Formula  Symmetry  System  Functional  Remark  Result
reaction Pt(cod)* + O* → Pt* + cyclo[CH(O)CH₂CH₂CHCHCH₂CH₂CH]* on Pt(111)  -  cod: 1,5-cyclooctadiene  r2SCAN+rVV10//rev-vdW-DF2  this method puts whole depositions too far uphill  ΔE_rxn (species adsorbed separately) 1.30 eV
germanium-I  -  Cd_Ge, at the measured lattice, charge 0, spin 1, about C3v symmetry, nucleus: Ge with 4 Ge at 2.45 Å, 6.12 Å from the atom with the most spin, mean of 6 alike  HSE06  probably depends on the cell's size; sensitive to the k-mesh  Voronoi atomic spin population ρ 0.018 electrons; net p-electron spin within the atom's projector augmented-wave sphere 0.011 electrons; d-orbital spin population in the atom's PAW sphere 0.001 electrons
indium gallium oxide (amorphous, 1 In per 2 Ga)  -  Ga atom (with a share of the trapped electrons; neighbours O at 1.82, 1.96 and 2.01 Å; nearest metal In at 2.64 Å; 1.63 Å from the defect) at an O vacancy (charge 0; the missing O was bonded to 2 In and 1 Ga; nearest metals Ga at 1.6 Å, In at 1.7 Å, In at 2.7 Å, In at 2.9 Å and Ga at 3.4 Å)  LAK ΔSCF on r2SCAN geometries  not checked against measurements; a learned potential made the glass  Ga 2p XPS binding energy shift vs. the mean over Ga atoms in the defect-free film -0.47 eV
vitreous Na₂Si₂O₅  -  reaction Na-O + NH3 → Na-NH2 + H-O of one molecule with one Na-O bond, at one 2.28 Å bond picked as typical, with the attacked Na bonded to 5 O, and the leaving O to 1 Si and 3 Na at angles of 86°, 99° and 134° to the bond  PBE0-D3(BJ) on r2SCAN+rVV10 geometries  not checked against measurements; a learned potential made the glass; other bonds change too; the search is unsure in glasses with a metal; includes a lasting rearrangement of the glass  pre-reaction complex (PRC) formation energy from the free gas molecule and the empty glass host 0.08 eV
molybdenum (Mo)  Im-3m  foreign Sb atom on the (110) crystal face, unreconstructed, with the step along [1-11], on the vicinal (5 4 -1) surface with terraces 11.5 Å wide, one Sb per 8.1 Å of step, relative to Sb in place of a top-layer Mo atom in the terrace's middle  r2SCAN+rVV10 on rescaled PBEsol geometries  not checked against measurements; the guest largely left this site as it relaxed  E_site (solute replacing top-layer Mo at the step foot) 1.49 eV
gaseous TiCp(OH)3  -  name: (cyclopentadienyl)trihydroxotitanium  binary-encounter-Bethe (BEB) theory on G0W0 levels//ωB97X-D3(BJ)  not checked against measurements  Maxwell-averaged electron ionisation rate coefficient ⟨σv⟩ at Te = 2 eV 5.6e-16 m³/s; Maxwell-averaged electron ionisation rate coefficient ⟨σv⟩ at Te = 3 eV 4.4e-15 m³/s; Maxwell-averaged electron ionisation rate coefficient ⟨σv⟩ at Te = 5 eV 2.8e-14 m³/s; Maxwell-averaged electron ionisation rate coefficient ⟨σv⟩ at Te = 10 eV 1.5e-13 m³/s
crystalline silicon (Fd-3m) with 7.7×10²⁰ cm⁻³ of cadmium impurities occupying 1.56% of the lattice sites  -  periodic array of neutral dopants, at the undoped r2SCAN lattice, no spin-orbit coupling  HSE06 on r2SCAN geometries  not checked against measurements; a negative gap means that bands overlap; its carriers are neither clearly free nor bound  computed gap between occupied and unoccupied bands of the doped supercell at the sampled k-points -0.388 eV
(010)-oriented monoclinic HfO₂ between (110)-oriented tungsten electrodes with an additional 5.6 oxygen atoms per square nanometre  -  W atom (bonded to 1 H at 1.87 Å and 10 W at 2.61 to 3.27 Å; bonded to the added H; in the electrode's outer plane) at H on O's site (1.8 Å into the monoclinic HfO2(010) from the electrode's outer plane) in a stack  LAK ΔSCF on r2SCAN geometries  atoms' shifts narrowly missed their lab check; one small model of the interface; includes a wider rearrangement of the stack  W 4f binding energy shift with respect to the same atom without the defect -0.50 eV
α-quartz silica  -  C_Si–Cuᵢ center, charge 0, C1 symmetry, atom: the defect's C, with 2 O and 1 Cu as neighbours  r²SCAN  -  Einstein wavenumber ν̃_E in the stiffest direction with the remaining atoms held fixed 1134 1/cm; middle principal Einstein frequency of the atom with the rest of the lattice held fixed 1093 1/cm; lowest vibrational wavenumber from the single-atom partial Hessian (all other atoms frozen) 359 1/cm
magnesium oxide (MgO)  Fm-3m  N_O, charge +4, Cs symmetry, local vibrational mode: the 2nd highest of 4, an asymmetric O-N-O stretch  HSE06 at r2SCAN's lattice  its lab check passed, but had no case like this  vibrational frequency in the harmonic approximation 976 1/cm
aqueous-phase reaction between SiF₃(CH₂Cl) and H₂O forming CH₃Cl and SiF₃(OH)  -  undissociated molecules at 1 mol/L in pure water, no explicit solvent  PBE0-D3(BJ)/SMD//B3LYP-D4  checked against only a few measurements  change in Gibbs energy on reaction at 25 °C -106.2 kJ/mol
unfunctionalized RuO₂(110)  -  ordered monolayer of the phosphonic acid C6H7O3P (R-PO(OH)2 → RPO3H* + H*, R = phenyl, H* on a surface anion), 5.1 molecules per nm², 2 per cell  optB88-vdW on rev-vdW-DF2 geometries  this kind of calculation missed its lab check; r2SCAN+rVV10's magnetism here may be an artefact; such changes were mostly too negative; noisy by about 0.05 eV; not every molecule is bonded to the surface; protons moved, so the layer isn't quite the equation's product; without spin, though the layer may be magnetic  Φ_coated − Φ_uncoated -1.20 eV
Si₂Cl₆* dissociation to SiCl₂SiCl₃* + Cl* over Si-precovered, Si-terminated Mo₃Si(110) (8.9 adatoms/nm²)  -  1.35 nm² cell  rev-vdW-DF2  this method missed its lab check on clean surfaces' barriers; the saddle is mainly another motion than the bond's breaking; it binds differently on the clean surface; the clean surface's value is doubtful  TS energy shift, covered minus clean surface, gas-referenced 0.53 eV
outward diffusion of F at the Si-terminated ZrSi2(021) surface  -  axes c < a < b, the most weakly bound atom of an adsorbed layer of 9.8 F atoms/nm² (6 per cell), with the others left on the surface, from its most stable site 2.58 to 5.16 Å deep to that up to 2.58 Å deep  r2SCAN+rVV10 + harmonic transition-state theory on rescaled rev-vdW-DF2 geometries and vibrations  not checked against measurements; a lower minimum on the inner side makes the barrier from there higher; the saddle leads to a state with another adatom moved  log10 k (k in s⁻¹) at 200 °C 5.2; log10 k (k in s⁻¹) at 300 °C 6.5; log10 k (k in s⁻¹) at 400 °C 7.5
polar o-HfO₂ co-doped on the cation sublattice with Mg (6.25%) and W (6.25%)  -  stress-free, one quasi-random Hf28Mg2W2O64 cell  r2SCAN+rVV10  -  effective coordination number of oxygen 3.3; mean bond length of oxygen atoms 2.109 Å
NiAl(110), terrace coverage 4.3 Br/nm²  -  etch step *NiBr + *Br → NiBr2(g) (the Ni is an adatom, and takes Br from the terrace), 0.92 nm² cell  r2SCAN+rVV10  a structure isn't fully relaxed  zero-point correction to the activation barrier -0.01 eV
pristine (010) facet of β-phase Ga₂O₃  -  O atom (in C4H10AlO; bonded to C and Al, and to Ga of the surface) of reacted AlMe2(OiPr) (split into C4H10AlO (on Ga and O) and CH3 (on Ga)), coverage 0.73 per nm²  r2SCAN+rVV10  the surface is metastable, as it has a lower form; other products may be lower  O-C bond distance 1.45 Å; O-Al bond distance 1.99 Å; bond length between adsorbate O and surface Ga 1.87 Å; Δz above the uppermost heavy atom of the adsorbate-free surface 1.6 Å
4H-silicon carbide  -  Mg_Si–P_C center, 4H polytype, charge +2, spin 3/2, on the quasi-cubic site of C and the quasi-cubic site of Si, about C3v symmetry, nucleus: Si with 4 C at 1.85 to 1.88 Å, 1.85 Å from the atom with the most spin, mean of 6 alike  DD-PBE0 on HSE06 geometries  -  Voronoi atomic spin population ρ 0.002 electrons
TiAlN₂ (titanium aluminum nitride)  I4₁/amd  chlorine trapped by the titanium vacancy  PBEsol on rescaled r2SCAN geometries  not checked against measurements; the small cell strains the interstitial, raising its energy; the lone vacancy reconstructs, with one Al atom moved from its own site to a site of Ti  log10 of the vacancy concentration per host atom required to trap 50% of the Cl at 100 °C -23.9; log10 of the vacancy concentration per host atom required to trap 50% of the Cl at 400 °C -13.1; log10 of the vacancy concentration per host atom required to trap 50% of the Cl at 800 °C -8.0
OH⁻ attack on an AlCl₂(H₂O)-PH₂ cluster representing AlP with Al–P bond rupture in aqueous medium  -  3 further explicit waters, etchant at 1 mol/L, hydrolysis  ωB97M-V/SMD//B3LYP-D4  this method missed its lab check; the change with temperature is unreliable; a lower path may exist; the metal has fewer neighbors than in many solids, so may react far more easily than its film; the metal may hold too few waters; ωB97M-V's barriers on metals are below measured ones  free energy of activation ΔG_act (80 °C, max. rise from reactants or any prior minimum) 47.2 kJ/mol; log10 of the per-bond transition state theory rate in s⁻¹ at 80 °C in 1 M etchant 5.9
amorphous indium gallium zinc oxide with an atomic ratio of In:Ga:Zn = 4:1:1  -  In atom (neighbours O at 2.08, 2.12, 2.18, 2.23 and 2.62 Å; H at 1.84 Å; nearest metal In at 2.96 Å; 1.84 Å from the defect) at an O vacancy holding one H (charge +1; as H on metal; the missing O was bonded to 3 In; nearest metals In at 2.1 Å, In at 2.2 Å, In at 2.9 Å, In at 3.7 Å and In at 3.7 Å)  LAK ΔSCF on r2SCAN geometries  not checked against measurements; a learned potential made the glass; without the cell's charged background, about 0.2 eV higher per unit of positive charge  In 3d XPS binding energy shift vs. the mean over In atoms in the defect-free film 0.00 eV
lone chlorine adatom on monolayer WS₂  -  -  PBEsol  not checked against measurements  adsorption energy referenced to the isolated gas-phase atom (negative if bound) -0.977 eV
gaseous AlMe2(NC4H8)  -  name: dimethyl(pyrrolidino)aluminium  G0W0@ωB97X-D3(BJ)//ωB97X-D3(BJ)  not checked against measurements  vertical ionization energy from occupied level 8 (counted from the HOMO, degenerate levels as one) 13.6 eV; vertical ionization energy from occupied level 9 (counted from the HOMO, degenerate levels as one) 13.8 eV; vertical ionization energy from occupied level 10 (counted from the HOMO, degenerate levels as one) 14.0 eV; vertical ionization energy from occupied level 11 (counted from the HOMO, degenerate levels as one) 14.8 eV; vertical ionization energy from occupied level 12 (counted from the HOMO, degenerate levels as one) 16.0 eV; vertical ionization energy from occupied level 13 (counted from the HOMO, degenerate levels as one) 16.6 eV
Sr₅Ti₄O₁₃ in the Ruddlesden-Popper structure with lanthanum and sodium dopants on strontium sites (1 La and 1 Na in 2 formula units)  -  lowest arrangement found, stress-free, space group C2, the ideal Ruddlesden-Popper cell's axes a ≤ b, single domain at 0 K and fixed strain  LDA  the same calculation in r2SCAN+rVV10 missed its lab check; a very soft mode makes the permittivity uncertain along one axis; functionals disagree on whether it's polar; the cell is polar, so this may be a frozen ferroelectric's response; its symmetry isn't settled  lowest principal static dielectric constant 27.7; middle eigenvalue of the static dielectric tensor 150; max. principal static k-value 196